Crystal & Symmetry & Case & Functional & Remark & Result \\
\hline
Zr5O2N & C2/c & Se at an interstitial site (Se_i) & r²SCAN & - & volume that one added Se atom takes up 25.0 Å³; change of the cell's net moment with one Se atom added 0.00 μB \\
MgZr2N3 & Pnma & interstitial Se & r²SCAN & with one N atom pushed out of its site & volume that one added Se atom takes up 24.5 Å³ \\
Y4Si3 & I-43d & Se at an interstitial site (Se_i) & r²SCAN & - & volume that one added Se atom takes up 18.8 Å³; change of the cell's net moment with one Se atom added 0.00 μB \\
Zr3RuO & Cmcm & Se at an interstitial site (Se_i) & r²SCAN & with one O atom pushed out of its site & volume that one added Se atom takes up 27.1 Å³ \\